rev-vdW-DF2 predicts that the (11-20) facet of hafnium nitride HfN (P6₃mc) (8.6 Å thick film) has a surface energy per unit area of 1.4 J/m². DFT-PBE gives the (111) facet of calcium chloride CaCl₂ (Fm-3m) (3.8 Å thick film) (remark: doubtful: it includes the strain energy of another functional's geometry) a surface energy per unit area of 0.1 J/m². MACE-MPA-0 (machine-learned potential) gives the (010) facet of titanium niobium boride TiNbB₂ (Amm2) (4.9 Å thick film) a surface energy per unit area of 3.3 J/m². r²SCAN+rVV10 gives GePb₃C₃Sn (11-20) (P3m1) (3.9 Å thick film) (remark: doubtful: it includes the strain energy of another functional's geometry) a surface energy per unit area of 0.9 J/m². DFT-PBEsol gives Ga₂NAs (110) (C2/m) (10.2 Å thick film) a surface energy per unit area of 0.9 J/m². DFT-PBE predicts that L12 FeNi₃ (111) (Pm-3m) (8.1 Å thick film) (remark: doubtful: it includes the strain energy of another functional's geometry) has a surface energy per unit area of 2.0 J/m². DFT-PBE gives Al₂GeSiO₇ (010) (Cm) (3.9 Å thick film) (remark: doubtful: it includes the strain energy of another functional's geometry) a surface energy per unit area of 2.0 J/m². DFT (LDA) gives the (10-10) facet of gallium indium nitride Ga₂InN₃ (P-3m1) (10.7 Å thick film) (remark: doubtful: it includes the strain energy of another functional's geometry) a surface energy per unit area of 2.0 J/m². DFT (LDA) gives B2 AlNi (110) (12.3 Å thick film) (remark: doubtful: it includes the strain energy of another functional's geometry) a surface energy per unit area of 2.1 J/m². DFT-PBEsol gives GeSiC (11-20) (P3m1) (9.9 Å thick film) a surface energy per unit area of 1.0 J/m². DFT (LDA) gives the (110) facet of Ta-Ru-Al compound TaRu₂Al (P4/mmm) (8.8 Å thick film) (remark: doubtful: it includes the strain energy of another functional's geometry) a surface energy per unit area of 2.8 J/m². In experiments on TiO2 (rutile, P42/mnm), the mean surface energy is 2.2 J/m² (calorimetry). MACE-MPA-0 (machine-learned potential) predicts that TiO₂-B (110) (10.7 Å thick film) has a surface energy per unit area of 0.6 J/m². DFT-PBEsol gives the (10-10) facet of tantalum vanadium carbide TaVC₂ (R-3m) (5.3 Å thick film) a surface energy per unit area of 3.6 J/m². r²SCAN+rVV10 predicts that GaInAlPSb₂ (110) (C222₁) (17.2 Å thick film) (remark: doubtful: it includes the strain energy of another functional's geometry) has a surface energy per unit area of 0.8 J/m². MACE-MPA-0 (machine-learned potential) gives the (11-20) facet of hafnium tantalum niobium carbide HfTaNbC₃ (P3m1) (6.4 Å thick film) a surface energy per unit area of 2.8 J/m². MACE-MPA-0 (machine-learned potential) gives trigonal Te (10-11) (P3₁21) (9.5 Å thick film) (remark: doubtful) a surface energy per unit area of 0.1 J/m². DFT-PBEsol gives VSiC₂ (11-20) (R3m) (4.6 Å thick film) a surface energy per unit area of 2.3 J/m². MACE-MPA-0 (machine-learned potential) gives the (11-20) facet of Ti-Cu compound TiCu (P-6m2) (5.3 Å thick film) a surface energy per unit area of 1.4 J/m². PET-OMat-S (machine-learned potential) gives the (110) facet of potassium sodium hydride KNaH₂ (P4/mmm) (15.4 Å thick film) a surface energy per unit area of 0.1 J/m². MACE-MPA-0 (machine-learned potential) predicts that the (010) surface of beta-Mn2V2O7 (C2/m) (4.3 Å film) has a surface energy per unit area of 0.8 J/m². DFT (LDA) predicts that cubic ZrOS (001) (5.6 Å thick film) has a surface energy per unit area of 1.5 J/m². MACE-MPA-0 (machine-learned potential) gives the (100) facet of calcium iron cobalt arsenide CaFeCoAs₂ (I-4m2) (3.9 Å thick film) a surface energy per unit area of 1.1 J/m². PET-MAD-S 1.6 (machine-learned potential) gives the (100) facet of barium zirconium sulfide Ba₂ZrS₄ (I4/mmm) (7.4 Å thick film) a surface energy per unit area of 0.6 J/m². SevenNet-0 (machine-learned potential) gives the (010) surface of GaAlSb2 (Pmc21) (15.2 Å film) a surface energy per unit area of 0.4 J/m². DFT (LDA) gives the (11-20) facet of indium gallium aluminum phosphide In₂Ga₂AlP₅ (R3m) (6.0 Å thick film) (remark: doubtful: it includes the strain energy of another functional's geometry) a surface energy per unit area of 0.9 J/m². DFT-PBE gives the (11-20) facet of Rh-Co compound RhCo (R-3m) (4.0 Å thick film) a surface energy per unit area of 2.2 J/m². DFT-PBE predicts that the (11-20) surface of Cd3Zn2S3Se2 (R3m) (6.1 Å film) (remark: doubtful: it includes the strain energy of another functional's geometry) has a surface energy per unit area of 0.3 J/m². DFT-PBEsol predicts that NiAs-type CrTe (11-20) (P6₃/mmc) (6.1 Å thick film) has a surface energy per unit area of 0.7 J/m². DFT-PBEsol gives the (001) facet of W-Mo compound WMo (Pmmm) (15.6 Å thick film) a surface energy per unit area of 3.3 J/m². DFT-PBE predicts that the (11-20) surface of PtCuAl3 (P3m1) (8.5 Å film) has a surface energy per unit area of 1.2 J/m². PW91 predicts that the (10-10) surface of SiAl2 (P-3m1) (17.2 Å film) has a surface energy per unit area of 0.8 J/m². DFT-PBEsol predicts that MoGeSi (010) (Fdd2) (11.0 Å thick film) has a surface energy per unit area of 1.7 J/m².